Simulation summary

- monoclinic titanium tin oxide (Ti3SnO8) (P2): r2SCAN+rVV10 crystal density 5.11 g/cm^3, formation energy ΔE_cp relative to the most competing phases 16 meV/atom, cohesive energy (E_coh) 6.42 eV atom⁻¹
- hexagonal intermetallic ThCuBe (P6_3/mmc): r2SCAN heat of formation -0.02 eV atom⁻¹
- hexagonal ordered In0.75Ga0.25N (P6_3mc): HSE06+D3 heat of formation -0.16 eV atom⁻¹
- tetragonal neodymium cobalt silicide (NdCo2Si2) (I4/mmm), (1 0 3) surface plane, no spin: r2SCAN γ_surf 1.72 J m⁻²